* Ni6O7 in No. 148: r2SCAN meta-GGA (remark: the magnetic order is undecided) net spin moment 0.15 μB per atom
* PbHgS in No. 11: r2SCANh net spin moment 0.00 μB per atom
* OsCd3In8Sn4As16 in No. 119: r2SCAN+rVV10 net spin moment 0.00 μB per atom
* Au8Sn3 in No. 167: r2SCAN meta-GGA net spin moment 0.00 μB per atom
* Y2MgSe4 spinel: r2SCAN meta-GGA net spin moment 0.00 μB per atom
* Li2Ta4O11 in No. 167: r2SCAN meta-GGA net spin moment 0.00 μB per atom
* ErAgTe2 in No. 156: HSE06 hybrid DFT (remark: 4f moments left out) net spin moment 0.00 μB per atom
* theta-Ni2Si: r2SCAN meta-GGA net spin moment 0.00 μB per atom
* HfGe2O6 in No. 15: r2SCAN meta-GGA net spin moment 0.00 μB per atom
* Ge2Te in No. 63: rVV10 net spin moment 0.00 μB per atom
* Hg3TeS2 in No. 9: r2SCAN+rVV10 net spin moment 0.00 μB per atom
* LiScSb in No. 129: r2SCAN+rVV10 (remark: the magnetic order is undecided) net spin moment 0.26 μB per atom
* KGeON in No. 29: r2SCAN+rVV10 net spin moment 0.00 μB per atom
* Bi3AlO6 in No. 36: r2SCAN meta-GGA net spin moment 0.00 μB per atom
* Ba8Ag7SnTe8F8 in No. 22: r2SCAN+rVV10 (remark: the magnetic order is undecided) net spin moment 0.00 μB per atom
* Na2Cd3Cl8 in R-3m: r2SCAN+rVV10 net spin moment 0.00 μB per atom
* Zn2SiS4 in No. 121: r2SCAN meta-GGA net spin moment 0.00 μB per atom
* Ba24Hf5VO36 in No. 2: r2SCAN meta-GGA (remark: the magnetic order is undecided) net spin moment 0.02 μB per atom
* ScNb31N32 in Pm-3m: DFT (PBEsol) net spin moment 0.00 μB per atom
* Ba3As2 in Pnma: r2SCAN+rVV10 net spin moment 0.00 μB per atom
* LuIrBr in No. 164: r2SCAN+rVV10 net spin moment 0.00 μB per atom
* ordered Ba0.5Ca0.5Al2O4 in No. 44: HSE06 hybrid DFT net spin moment 0.00 μB per atom
* Bi7Ga16TaS32 in No. 79: r2SCANh (remark: the magnetic order is undecided) net spin moment 0.04 μB per atom
* GaOF in Cmmm: HSE06 hybrid DFT net spin moment 0.00 μB per atom
* Li6AuIn in R-3m: r2SCAN+rVV10 net spin moment 0.00 μB per atom
* CuCd24Zn7O32 in No. 8: r2SCAN meta-GGA (remark: the magnetic order is undecided) net spin moment 0.02 μB per atom
* LaAsO3 in No. 14: r2SCAN+rVV10 net spin moment 0.00 μB per atom
* Rb2SrV4O12 in No. 125: r2SCAN+U net spin moment 0.00 μB per atom
* Rh2Ge in No. 62: r2SCANh net spin moment 0.15 μB per atom
* KMgBO3 in P213: r2SCANh net spin moment 0.00 μB per atom
* RhAuSn2 in No. 164: r2SCAN meta-GGA net spin moment 0.00 μB per atom
* Rh2TaGa in I4/mmm: r2SCAN meta-GGA net spin moment 0.00 μB per atom